ZrO2:Al,Sc (antipolar Pbca, Al = 3.12% of cations, Sc = 3.12% of cations, compensating V_O = 1.56% of O sites), σ = 0, single SQS configuration, Zr30AlScO63 / PBEsol (remark: not checked against measurements) / energy relative to the polar Pca21 phase -6.6 meV per formula unit
P21/c ZrO2 co-doped with 6.25% Al and 6.25% Y on the cation sublattice, charge-compensated by vacancies on 3.12% of O sites, σ = 0, single SQS configuration, Zr28Al2Y2O62 / r2SCAN+rVV10 (remark: not checked against measurements; a more distorted form of the stress-free polar phase is lower) / energy relative to the polar Pca21 phase -36.8 meV per formula unit